First-principles data

Crystal	Symmetry	Theory	Remark	Result
BaSr2NiS4	C2/c	r²SCAN50	not the ground state	calculated band gap 5.4 eV
AgMnInSe3	P1	DFT (r2SCAN)	-	mean electron effective mass 0.15 m_e